Calculated properties

r2SCAN-D4/SMD//B3LYP-D4 with no outer waters and a literature proton hydration energy predicts that the aqueous [Ni(NH3)2(H2O)4]³⁺/²⁺ couple (remark: the same calculation in ωB97M-V/SMD missed its lab check; the method's mean absolute error on like measurements is 0.26 V) has a standard reduction potential vs SHE of 2.15 V.
r2SCAN+rVV10 gives a free-standing cubic (P-43m) HfO2(111) slab with 5 cation layers (with 4 H2O taken up on each face per 44 Å² cell) (remark: not checked against measurements; the film left that phase as it relaxed, and what it became depends on the search; some molecules are loosely bound and turn easily; sensitive to the arrangement of H; the k-mesh can miss a band edge) an ionisation energy (face with the higher vacuum level) of 7.70 eV, an ionisation energy (face with the lower vacuum level) of 4.28 eV, an electron affinity (face with the higher vacuum level) of 4.48 eV, an electron affinity (face with the lower vacuum level) of 1.06 eV and a computed band gap (counting any surface states) of 3.22 eV.
binary-encounter-Bethe (BEB) theory on Hartree-Fock orbitals with an ωB97M-V threshold predicts that gaseous AlH2(nPr) (name: dihydrido(propyl)aluminium) (remark: this method missed its lab check) has a peak total electron-impact ionization cross section of 12.2 Å².
rev-vdW-DF2 predicts that the reaction Rh(EtCp)(cod)* → Rh(cyclo[C(CHCH3)CHCHCHCH])(cod)* + H* on Rh(111) precovered with 5.7 NH per nm² (1.57 nm² cell, cod: 1,5-cyclooctadiene) (remark: this method missed its lab check on clean surfaces' barriers) has an activation barrier from the adsorbed reactant of 1.20 eV.
DFT-PBEsol predicts that a single Pb adatom on the W(110) surface (remark: the same calculation in r2SCAN+rVV10 missed its lab check on barriers) has a hopping diffusion barrier in the easiest direction of 0.327 eV.
DFT-r2SCAN predicts that Y migration by the vacancy mechanism in IrO2 [P42/mnm] (on Ir's site, paired with a vacancy of Ir) (remark: a structure wasn't relaxed in its final electronic state) has a Bader charge of Y (at the transition state) of 2.26 e, a magnetic moment of Y (at the transition state) of 0.02 μB, a relaxation volume (at the transition state) of 8.0 Å³ and a shortest Y-O distance (at the transition state) of 2.10 Å.
DD-PBE0 on HSE06 geometries gives sodium substituting for aluminum in w-AlN (charge +1, spin 3/2, about C3v symmetry, nucleus: Al with 4 N at 1.87 to 1.88 Å, 1.88 Å from the atom with the most spin, mean of 6 alike) a quadrupole coupling eQVzz/h of ²⁷Al of 3.71 MHz and a net spin on the atom (in its Voronoi cell) of -0.003 electrons.
DFT-r2SCAN predicts that an O atom (bonded to 2 In and 1 Zn; 3.03 Å from the defect) at an O vacancy (charge 0; the missing O was bonded to 2 In and 2 Zn; nearest metals In at 1.2 Å, Zn at 2.0 Å, In at 2.5 Å, Zn at 2.7 Å and Zn at 3.6 Å) in amorphous ternary oxide containing indium and zinc in a mole ratio of 1 to 5 (remark: such values missed their lab check; a learned potential made the glass) has a quadrupole coupling C_Q of ¹⁷O of 4.46 MHz and a field-gradient asymmetry η of 0.26.
DFT-r2SCAN predicts that an H atom (neighbours Ga at 1.56 Å (which has 4 O); nearest O at 2.52 and 2.63 Å) at an O vacancy with one H 3.0 Å away (charge -1; as H on metal; the missing O was bonded to 3 Ga; the metals nearest to the vacant site are Ga at 1.0 Å, Ga at 1.8 Å, Ga at 2.5 Å, Ga at 3.0 Å and Ga at 3.2 Å) in a-Ga2O3 (remark: such values missed their lab check, which had only other elements; a learned potential made the glass; metals trap two of the electrons; includes a lasting rearrangement of the glass) has a quadrupole coupling C_Q of ²H of 0.072 MHz and a field-gradient asymmetry η of 0.09.
rev-vdW-DF2 gives the reaction MoO2Br2(g) + 9 SiH2I2(g) → MoSi2(s) + 2 SiI3OH(g) + 4 SiHI3(g) + SiBr2(g) + 6 H2(g) (remark: this method missed its lab check, putting depositions too far uphill) an electronic reaction energy of -3.07 eV, a reaction free energy with each gas at 1 bar (200 °C) of -4.23 eV, a reaction free energy with each gas at 1 bar (300 °C) of -4.47 eV and a reaction free energy with each gas at 1 bar (400 °C) of -4.73 eV.
DD-r2SCAN predicts that palladium substituting for zirconium in baddeleyite (ZrO2) (net spin 2 μB at charge +2 and 1 μB at charge +1, in a metastable form at charge +2) (remark: the same atoms are lower as another defect) has a mass-weighted displacement ΔQ between the charge states (+2/+1) of 2.66 amu^½ Å and a largest displacement of an atom between the charge states (+2/+1) of 0.16 Å.
DFT-HSE06 gives N on O's site near the interface of amorphous HfO2 on amorphous InGaZn4O7 (4.0 Å into the amorphous InGaZn4O7 from interface 2, at a site bonded to 1 Ga + 2 Zn) (remark: one site in one model) a net spin moment (charge state +3) of 2 μB, a length of the N atom's shortest bond, to O (charge state +3) of 1.230 Å, an intrinsic atomic orbital (IAO) charge of the N atom (charge state +3) of -0.19 e and a largest Hirshfeld spin of one atom, on N (charge state +3) of 1.02 μB.
RPBE//rev-vdW-DF2 predicts that the reaction Hf(N(CH3)2)3(Cp)* + H* → Hf(N(CH3)2)3* + CpH* on Si-terminated HfSi(210) (axes b < c < a) (remark: this method puts whole depositions too far uphill) has a reaction energy (each species adsorbed separately) of -0.53 eV.
DFT-r2SCAN gives Ga-doped polar orthorhombic Hf0.25Zr0.75O2 (Pca2₁) with Ga on 12.5% of cation sites and charge-compensating vacancies on 3.12% of O sites (stress-free, one quasi-random Zr21Hf7Ga4O62 cell, single domain, axis 1 the long one and 3 along the polarization as counted from fluorite) (remark: not checked against measurements; the polar phase is strongly distorted) a piezoelectric constant d33,f of a clamped film (along c) of -3.70 pm/V.
DFT-r2SCAN gives ruthenium substituting for dysprosium in dysprosium oxide Dy2O3 [#206] (on the 8a site with 6 O neighbours at a mean 2.28 Å) a Bader charge of the Ru atom (defect charge -3) of 0.15 e.
binary-encounter-Bethe (BEB) theory on Hartree-Fock orbitals with an ωB97M-V threshold gives gaseous MoCl4(PMe3) (name: tetrachloro(trimethylphosphine)molybdenum) (remark: not checked against measurements) a total electron-impact ionization cross section at 10 eV of 0.304 Å² and a total electron-impact ionization cross section at 12 eV of 0.934 Å².
PBEsol on HSE06 geometries gives chromium substituting for silicon in Si2N2O [#36] (charge -2, spin 2, about C1 symmetry, nucleus: Si with 1 O at 1.58 Å and 3 N at 1.74 to 1.75 Å, 2.98 Å from the atom with the most spin) (remark: the isotropic part lacks core polarization) an isotropic ²⁹Si hyperfine coupling a of -5.84 MHz and an axial ²⁹Si hyperfine coupling b (A∥ = a + 2b) of -0.48 MHz.
DD-r2SCAN gives an oxygen vacancy defect paired with indium substituting for zinc in wurtzite ZnO [#186] (in its lowest form at each charge) (remark: not checked against measurements) a lowest principal value of the elastic dipole (positive if it expands the crystal) (charge +1, Fermi level at the valence band top) of 2.2 eV, a middle principal value of the elastic dipole (positive if it expands the crystal) (charge +1, Fermi level at the valence band top) of 2.9 eV and a highest principal value of the elastic dipole (positive if it expands the crystal) (charge +1, Fermi level at the valence band top) of 3.3 eV.
r2SCAN+rVV10//rev-vdW-DF2 predicts that the reaction H2* → 2 H* on Al/Rh-terminated RhAl(110) precovered with 15.8 Al per nm² (1.01 nm² cell) (remark: not checked against measurements; the surface itself rearranges) has a reaction energy (each species adsorbed separately) of 0.03 eV.
r2SCAN ΔSCF on r2SCAN+rVV10 geometries predicts that a surface Al atom (bonded to 8 Al, and to Mo of the adsorbate; 0.1 Å below the adsorbate-free surface's top heavy atom) beside reacted MoF6 (split into F4Mo (on Al) and 2 × F (on Al)) on bare (111)-oriented aluminum surface (coverage 0.91 per nm²) (remark: its lab check passed, but had no case like this; other products may be lower) has a core-level Al 2p3/2 binding energy (from the Fermi level, calibrated to one measured line) of 72.23 eV, a core-level Al 2p3/2 binding-energy shift (relative to the substrate's own line) of -0.43 eV, an initial-state part of the Al 2p3/2 shift (relative to the substrate's own line) of -0.52 eV and a final-state (screening) part of the Al 2p3/2 shift (relative to the substrate's own line) of 0.09 eV.
RPBE//rev-vdW-DF2 predicts that the reaction Hf(N(CH3)2)CpN* → Hf(N(CH3)2)(Cp)* + N* on Hf/N-terminated HfN(100) has an activation barrier from the adsorbed reactant of 2.67 eV.
r2SCAN+rVV10 predicts that an F atom (bonded to 2 Ti of the surface) of reacted NF3 (split into NO (with O from the slab, with no bond to the surface) and 3 × F (on Ti)) on bare (101) surface of anatase TiO2 (coverage 0.86 per nm²) (remark: other products may be lower) has a shortest bond length F-Ti (to the surface) of 1.99 Å, a longest bond length F-Ti (to the surface) of 2.12 Å and a height above the adsorbate-free surface's top heavy atom of 0.0 Å.
LAK on r2SCAN geometries predicts that an In atom (bonded to 6 O at 2.09 to 2.28 Å) in amorphous ternary oxide containing indium and gallium in a mole ratio of 2 to 1 (defect-free, quenched sample 3) (remark: such values missed their lab check, which had only other elements; a learned potential made the glass) has a quadrupole coupling C_Q of ¹¹⁵In of 131 MHz.
DFT-r2SCAN predicts that an O vacancy near the interface of SiO2 on the polar faces of 4H-SiC (model 3) (5.2 Å into the amorphous SiO2 from interface 2, the C face, (000-1), of 4H-SiC against SiO2, at a site bonded to 2 Si, Fermi level at the VBM of 4H-SiC, against O2 molecules) (remark: one site in one model; not checked against measurements) has a formation energy (charge +1) of 6.27 eV and a formation energy (charge 0) of 5.98 eV.
r2SCAN+rVV10 gives the etch step (*Si)3Si(OH) + HCl(g) → (*Si)2SiCl(OH) + *SiH (HCl breaking the Si-Si back bond) on (111)-oriented Si with 100% of its top-layer atoms carrying one OH apiece (1.15 nm² cell) (remark: its k-points omit Γ, so the gap may be too wide) a highest occupied level of the slab (before the step, relative to vacuum) of -4.56 eV and a lowest unoccupied level of the slab (before the step, relative to vacuum) of -3.26 eV.
DFT-r2SCAN gives an O atom (bonded to 2 In and 2 Zn; 3.20 Å from the defect) at an O vacancy (charge 0; the missing O was bonded to 1 In and 3 Zn; nearest metals In at 1.4 Å, Zn at 1.9 Å, Zn at 2.0 Å, Zn at 2.2 Å and Zn at 3.2 Å) in amorphous 2:1:3 indium-gallium-zinc oxide (remark: not checked against measurements; a learned potential made the glass; with the core hole its sign may differ) an initial-state O 1s binding-energy shift (relative to its element's mean in the defect-free film) of -0.26 eV and an initial-state O 1s binding-energy shift (relative to the same atom without the defect) of 0.09 eV.
DFT-PBEsol predicts that a lone Cu adatom at a square-microfaceted A step on Os(0001) (remark: the same calculation in r2SCAN+rVV10 missed its lab check on metal adatoms) has an adsorption energy at the step's foot, from the free atom (negative if bound) of -4.643 eV.
DFT-HSE06 predicts that a hydrogen interstitial defect paired with gallium on the arsenic site in cubic GaAs (charge 0, spin 1/2, about Cs symmetry, nucleus: As with 4 Ga at 2.44 to 2.47 Å, 3.95 Å from the atom with the most spin, mean of 2 alike) (remark: rough, as it's sensitive to the k-mesh) has a quadrupole coupling eQVzz/h of ⁷⁵As of -7.34 MHz and a field-gradient asymmetry η of 0.43.
G0W0@ωB97X-D3(BJ)//ωB97X-D3(BJ) predicts that gaseous AsMe (name: methylarsenic) (remark: not checked against measurements) has a binding energy of occupied level 7 (counted from the highest, with levels of like energy grouped) of 23.1 eV.
PBEsol on r2SCAN geometries gives an extra Sn atom in amorphous Ta4N (relaxed from the largest voids, mean over sites) (remark: the same calculation in r2SCAN missed its lab check; a learned potential made the glass; single hops understate the barrier to diffusion) a barrier of the easiest single hop of 2.24 eV and a solution energy at the easiest hop's saddle (against bulk Sn) of 2.31 eV.
RPBE on rescaled r2SCAN geometries gives P trapped at a vacancy of W in WC [P-6m2] (remark: not checked against measurements; the small cell strains the interstitial, raising its energy) a log10 of the vacancies per host atom needed to trap half of the P (100 °C) of -87.1, a log10 of the vacancies per host atom needed to trap half of the P (400 °C) of -48.6 and a log10 of the vacancies per host atom needed to trap half of the P (800 °C) of -30.7.
DFT-r2SCAN gives an additional He atom in a-Ti37Al27C36 (in one cell, at the most stable site, with nearby atoms Ti 1.87, Al 2.41, Al 2.48 Å away) (remark: a learned potential made the glass) a Bader charge of He of -0.12 e, a rough partial volume of He of 5.5 Å³ and a largest displacement of a host atom (one of Al) of 0.45 Å.